Crystal  System  Method  Shortest distance from the molecule's Si to the surface's H [Å]
H-capped silicon (100)-(2×1) surface, one H on each atom of the dimers  methylsilane adsorbed, 1.18 nm² periodic slab model  r2SCAN+rVV10  2.93